DFT results

Calculations on the recoil ejection of HfF from the surface of HF-modified monoclinic HfO$_2$($\bar{1}$11) (0.8 HF/nm², starting from the bare surface) (kick along the outward normal to the group HfF as a whole with ligands that it shared with its neighbours, which has 6 Hf-O and 1 F-Hf bonds to the surface and whose Hf lies 1.71 Å below the highest atom, 1.31 nm² cell at 0 K) with r²SCAN yield a mean Hf–O anchoring bond length, pre-kick of 2.17 Å, a F–Hf bond length to the surface before the recoil of 2.14 Å, a pre-kick Hf-F bond length in the group of 2.15 Å, a net charge of the group from Bader analysis before the impulse of 1.93 e, a net atomic charge from Bader analysis of the Hf atom about to be kicked of 2.69 e and a pre-recoil average Bader net charge of the hafnium atoms bonded to it of 2.65 e.